Computed values

Mo4 Nb1 W2 in C2/m ([001] axis strained by +1.6%, remaining dimensions unchanged) was studied in r2SCAN meta-GGA, where its mean distance to the closest neighbouring atom equals 2.731 Å, its shortest Mo nearest-neighbour distance equals 2.712 Å and its longest Mo–X distance (X = first-shell neighbor) equals 2.807 Å.

Bi4 O12 Sn3 in I4/mmm (lattice fixed to that of Bi4Ti3O12) was studied in r2SCAN+D3(BJ), where its mean distance to the closest neighbouring atom equals 2.069 Å and its avg. 1NN shell distance (Sn site) equals 1.962 Å.

Within HSE06 hybrid DFT, Al3 As6 Ga4 In1 Sb2 in Cm ([100] axis strained by +2.4%, remaining dimensions unchanged) is found to have a mean distance to the closest neighbouring atom of 2.524 Å, a shortest Sb nearest-neighbour distance of 2.603 Å and a longest Sb–X distance (X = first-shell neighbor) of 2.740 Å.

Within GGA-PBEsol, Pt1 Sc1 Si1 in I4_1md (lattice fixed to that of GdPtSi) is found to have a mean distance to the closest neighbouring atom of 2.614 Å and a Sc-site bond length averaged over the 12 nearest neighbours of 3.133 Å.

ilmenite-type ZnGeO3 in R-3 (+2.25% shear strain between [0001] and [1-100]) was studied in HSE06 hybrid DFT, where its mean distance to the closest neighbouring atom equals 1.893 Å, its shortest O nearest-neighbour distance equals 1.865 Å and its longest O–X distance (X = first-shell neighbor) equals 2.013 Å.

Fe2 Te3 Tl1 in Cmcm (uudd state) was studied in GGA-PBEsol, where its mean distance to the closest neighbouring atom equals 2.628 Å.

O6 Si2 Sr1 Zn1 in R-3 (lattice fixed to that of SrZnC2O6) was studied in HSE06 hybrid DFT, where its mean distance to the closest neighbouring atom equals 1.853 Å and its Si-site bond length averaged over the 3 nearest neighbours equals 1.757 Å.

Within r2SCAN meta-GGA, Ba1 Br1 O6 Rh1 in P312 (remark: doubtful: two programs disagree under PBEsol) is found to have a mean distance to the closest neighbouring atom of 1.974 Å.

Within HSE06 hybrid DFT, S2 Sc2 Se1 in Immm (+1.5% shear deformation between [001] and [100]) is found to have a mean distance to the closest neighbouring atom of 2.577 Å, a shortest Se nearest-neighbour distance of 2.680 Å and a longest Se–X distance (X = first-shell neighbor) of 2.716 Å.

Within r2SCAN meta-GGA, CoNiSi2 in Pmc21 (+1% biaxial strain in the (001) plane, other dimensions held) is found to have a mean distance to the closest neighbouring atom of 2.270 Å, a shortest Si nearest-neighbour distance of 2.256 Å and a longest Si–X distance (X = first-shell neighbor) of 2.607 Å.

Within GGA-PBEsol, Br3 Cl2 Ge1 I1 Tl2 in Cm (lattice fixed to that of Cs2GeBr3Cl2I) is found to have a mean distance to the closest neighbouring atom of 2.638 Å and a Tl-site bond length averaged over the 12 nearest neighbours of 3.811 Å.

Within r2SCAN meta-GGA, Nb3B4 in Immm (+1.5% shear strain between [010] and [100]) is found to have a mean distance to the closest neighbouring atom of 2.069 Å, a shortest B nearest-neighbour distance of 1.811 Å and a longest B–X distance (X = first-shell neighbor) of 1.841 Å.